First-principles data

[DFT-LDA] AgCu3Pt2 (space group P3m1): density of states within about 0.2 eV of the Fermi level = 0.367 states/eV per atom
[HSE06 hybrid DFT] sodium diselenide (NaSe) (space group C2/m, #12), at the lattice parameters of NaS: calculated band gap = 1.73 eV
[HSE06 hybrid DFT] BeO (space group P42/mnm): calculated smallest direct gap = 9.137 eV; vs measured: BeO (P63mc): band gap 10.4 eV
[r2SCAN+SOC] AlTaGe (space group P4/nmm): density of states within about 0.2 eV of the Fermi level = 0.384 states/eV per atom
[HSE06 hybrid DFT] Tl3SO4F (space group P-43m): density = 6.711 g/cm³, mean distance to the nearest neighbour = 2.074 Å, lattice constant a = 5.648 Å, mean distance from the Tl site to its 6 nearest neighbours = 2.886 Å
[EAM (force field)] Ag1 Cu5 Pt2 (space group P4/mmm, #123): bulk modulus = 135 GPa
[HSE06 hybrid DFT] wolframite-type gallium tantalate, (001) in-plane biaxial strain of +2.4% (remark: without LO-TO splitting): top optical phonon = 822 cm-1
[HSE06 hybrid DFT] rhombohedral LaFeO3 (space group R-3c), +1.2% biaxial strain in the (0001) plane: net moment = 1.00 μB/atom; vs measured: unstrained LaFeO3 (orthorhombic perovskite, Pnma): saturation moment per atom 0.0088 μB (single crystal, in a saturating field, weak ferromagnetic moment of canted antiferromagnet)
[PBEsol+SOC] Cu1 La1 Y2 (space group P4/mmm, #123): density of states within about 0.2 eV of the Fermi level = 1.400 states/eV per atom, mean Fermi velocity = 2.675 10⁵ m/s
[DFT (PBEsol)] Cu1 Pt2 W1 (space group Pmmm, #47): phonon-limited resistivity at 300 K = 12.7 μΩ cm
[HSE06 hybrid DFT] N2 Nb1 Zr1 (space group P4/mmm, #123) (remark: doubtful: the cell and its end members may not have kept one structure): energy of mixing from ZrN and NbN in the Fm-3m structure = 23.61 meV/atom
[PET-OMAD-S (machine-learned potential)] ordered Sc0.25Ga0.25Al0.5N (space group Cm, #8) (remark: without LO-TO splitting): top optical phonon = 702 cm-1